First-principles data

* the aqueous oxidation of the Si-H bond of Si(OH)3-H by ClO⁻, 3 further explicit waters, etchant at 1 mol/L, multistep oxidation: PBE0-D3(BJ)/SMD//B3LYP-D4 (remark: this method missed its lab check; the change with temperature is unreliable; only the oxidant's O transfer was searched, and its Cl transfer may be much faster) log10 k (Eyring, per bond, k in s⁻¹, 80 °C, 1 M etchant) 2.7
* aqueous cleavage of the In-O bond of In(OH)2(H2O)-OZn(OH)(H2O)2 (a cluster model of an oxide of In, Ga, Zn or Sn, such as IGZO or ITO) by oxalic acid, explicit solvation by 3 further H2O, 1 mol dm⁻³ etchant, mechanism in which the metal first coordinates the new ligand: r2SCAN-D4/SMD//B3LYP-D4 (remark: this method missed its lab check; the metal has fewer neighbors than in many solids, so may react far more easily than its film; the metal may hold too few waters; ωB97M-V's barriers on metals are below measured ones; forms with a further bridge, which can be much lower, were left out) log10 k (Eyring, per bond, k in s⁻¹, 25 °C, 1 M etchant) 5.1
* H3PO4-mediated Si–O bond cleavage of Si(OH)3-OH in water, 1 extra explicit H2O, etchant concentration 1 mol/L, stepwise via adduct: ωB97M-V/C-PCM//B3LYP-D4 (remark: this method missed its lab check; the change with temperature is unreliable) log10 k (Eyring, per bond, k in s⁻¹, 80 °C, 1 M etchant) 3.0, log10 k (Eyring, per bond, k in s⁻¹, 160 °C, 1 M etchant) 2.9
* the aqueous cleavage of the Ge-Si bond of Ge(SiH3)2(OH)-SiH3 (a cluster model of SiGe) by water (helped by NH3), 3 further explicit waters, etchant at 1 mol/L, associative path: ωB97M-V/C-PCM//B3LYP-D4 (remark: this method missed its lab check; the change with temperature is unreliable; ωB97M-V's barriers for Ge and SiGe are far above those from measured etch rates) log10 k (Eyring, per bond, k in s⁻¹, 80 °C, 1 M etchant) -8.0
* the aqueous cleavage of the Si-O bond of SiH(GeH3)2-OH (a cluster model of SiGe) by water, 3 further explicit waters, in pure water, associative path: LC-ωPBE-D3(BJ)/SMD//B3LYP-D4 (remark: this method missed its lab check; the change with temperature is unreliable) log10(k_Eyring/s⁻¹) per bond at 80 °C in pure water -2.8, log10(k_Eyring/s⁻¹) per bond at 160 °C in pure water -1.4
* aqueous silicon–hydrogen bond oxidation in the SiH(SiH3)2–H cluster model of Si with HOCl as the oxidizer, single-step oxidation in 1 M etchant, 3 extra water molecules treated explicitly: r2SCAN-D4/SMD//B3LYP-D4 (remark: this method missed its lab check; the change with temperature is unreliable; only the oxidant's O transfer was searched, and its Cl transfer may be much faster) log10 k (Eyring, per bond, k in s⁻¹, 80 °C, 1 M etchant) -0.5
* aqueous-phase scission of the tungsten–oxygen bond in WO2(OH)-OWO2OH (a molecular model for WO3) by HF, explicit solvation by 4 further H2O, 1 mol dm⁻³ etchant, mechanism in which the metal first coordinates the new ligand: LC-ωPBE-D3(BJ)/SMD//B3LYP-D4 (remark: this method missed its lab check; the change with temperature is unreliable; the metal has fewer neighbors than in many solids, so may react far more easily than its film; the metal may hold too few waters; ωB97M-V's barriers on metals are below measured ones; forms with a further bridge, which can be much lower, were left out) log10 k (Eyring, per bond, k in s⁻¹, 80 °C, 1 M etchant) 4.6
* H3PO4-facilitated splitting of the Si–N linkage of Si(NH2)F2-N(SiH3)2 (a molecular model of silicon nitride) by water in aqueous media, 3 additional explicit water molecules, 1 M etchant, associative mechanism: LC-ωPBE-D3(BJ)/SMD//B3LYP-D4 (remark: this method missed its lab check; the change with temperature is unreliable; probably overstates the barrier, as another protonated group would leave first; another of the molecules may react from a side branch more easily; ωB97M-V's Si-N barriers are far below those from measured etch rates) log10 k (Eyring, per bond, k in s⁻¹, 80 °C, 1 M etchant) 5.0, log10 k (Eyring, per bond, k in s⁻¹, 160 °C, 1 M etchant) 5.9
* the aqueous cleavage of the Sn-O bond of Sn(OH)-OSnOH (a cluster model of SnO) by HCl, 3 further explicit waters, etchant at 1 mol/L, its parts already together, a path on which the metal first binds the new group: r2SCAN-D4/SMD//B3LYP-D4 (remark: this method missed its lab check; the change with temperature is unreliable; rough, as its top isn't a saddle; the metal has fewer neighbors than in many solids, so may react far more easily than its film; the metal may hold too few waters; ωB97M-V's barriers on metals are below measured ones; forms with a further bridge, which can be much lower, were left out) log10(k_Eyring/s⁻¹) per bond at 80 °C with 1 mol/L pre-associated etchant 9.7
* aqueous cleavage of the Si-O bond of Si(C2H5)(CH3)2-OSiH3 (a cluster model of a silylated oxide or low-k film) by water (helped by H3PO4), 1 M etchant, +3 explicit H2O, direct reaction, no adduct formed: PBE0-D3(BJ)/SMD//B3LYP-D4 (remark: this method missed its lab check; the change with temperature is unreliable) log10 k (Eyring, per bond, k in s⁻¹, 80 °C, 1 M etchant) -3.9, log10 k (Eyring, per bond, k in s⁻¹, 160 °C, 1 M etchant) -2.7
* cleavage of the Al–O bond of the aluminum silicate cluster model Al(OH)2(H2O)-OSi(OH)3 by OH⁻ in water, 3 additional explicit water molecules, 1 M etchant, hydrolysis: r2SCAN-D4/SMD//B3LYP-D4 (remark: this method missed its lab check; the change with temperature is unreliable; the metal has fewer neighbors than in many solids, so may react far more easily than its film; the metal may hold too few waters; ωB97M-V's barriers on metals are below measured ones; forms with a further bridge, which can be much lower, were left out) log10 k (Eyring, per bond, k in s⁻¹, 80 °C, 1 M etchant) 4.8
* cleavage of the W–O bond by aqueous H2PO4⁻ in the WO2(OH)-OWO2OH cluster model of WO3, explicit solvation by 3 further H2O, 1 mol dm⁻³ etchant, mechanism in which the metal first coordinates the new ligand: LC-ωPBE-D3(BJ)/SMD//B3LYP-D4 (remark: this method missed its lab check; the change with temperature is unreliable; the metal has fewer neighbors than in many solids, so may react far more easily than its film; the metal may hold too few waters; ωB97M-V's barriers on metals are below measured ones; forms with a further bridge, which can be much lower, were left out) log10 k (Eyring, per bond, k in s⁻¹, 80 °C, 1 M etchant) 6.8, log10 k (Eyring, per bond, k in s⁻¹, 160 °C, 1 M etchant) 8.1
* aqueous-phase scission of the molybdenum–oxygen bond in MoO2(OH)-OMoO2OH (a molecular model for MoO3) by HF, explicit solvation by 3 further H2O, 1 mol dm⁻³ etchant, mechanism in which the metal first coordinates the new ligand: ωB97M-V/C-PCM//B3LYP-D4 (remark: this method missed its lab check; the change with temperature is unreliable; the metal has fewer neighbors than in many solids, so may react far more easily than its film; the metal may hold too few waters; ωB97M-V's barriers on metals are below measured ones; forms with a further bridge, which can be much lower, were left out) log10 k (Eyring, per bond, k in s⁻¹, 80 °C, 1 M etchant) 6.3
* Si(OSiH3)(CH3)2–OSiH3 + H3PO4·H3O⁺ (aqueous Si–O cleavage, low-k OSG cluster model), extra explicit H2O: 3, etchant: 1 mol/L, preassociated, mechanism: associative: ωB97M-V/C-PCM//B3LYP-D4 (remark: this method missed its lab check; the change with temperature is unreliable) log10(k_Eyring/s⁻¹) per bond at 80 °C with 1 mol/L pre-associated etchant -2.2, log10(k_Eyring/s⁻¹) per bond at 160 °C with 1 mol/L pre-associated etchant -1.2
* the aqueous cleavage of the Si-N bond of Si(CH3)3-NHSiH3 (a cluster model of SiCN) by two HF, 3 further explicit waters, etchant at 1 mol/L, its parts already together, associative path: r2SCAN-D4/SMD//B3LYP-D4 (remark: this method missed its lab check; the change with temperature is unreliable; ωB97M-V's Si-N barriers are far below those from measured etch rates) log10(k_Eyring/s⁻¹) per bond at 80 °C with 1 mol/L pre-associated etchant 6.0
* the aqueous cleavage of the Ti-O bond of Ti(OH)3-OTi(OH)3 (a cluster model of TiO2) by HF, 3 further explicit waters, etchant at 1 mol/L, a path on which the metal first binds the new group: r2SCAN-D4/SMD//B3LYP-D4 (remark: this method missed its lab check; the change with temperature is unreliable; the metal has fewer neighbors than in many solids, so may react far more easily than its film; the metal may hold too few waters; ωB97M-V's barriers on metals are below measured ones; forms with a further bridge, which can be much lower, were left out) log10 k (Eyring, per bond, k in s⁻¹, 80 °C, 1 M etchant) 4.7